Compound	Symmetry	expt.	Functional	Formation energy from the elements [eV atom⁻¹]
rhombohedral Ba2PI	R-3m, rhombohedral	-	DFT (r2SCAN)	-1.71
hexagonal AlB2 (aluminum diboride)	P6/mmm, hexagonal	formation enthalpy -16 kcal/mol (298 K)	DFT (r2SCAN)	-0.05